## Zr4FeN2 (Cmcm)
r²SCAN results
net spin moment: 0.00 μB per atom

## SnMoO2 (C2/m)
Meep, on r2SCAN results
wire grid polarizer contrast ratio at 365 nm: 14.1 dB
365 nm transmittance as a wire-grid polarizer: 60 %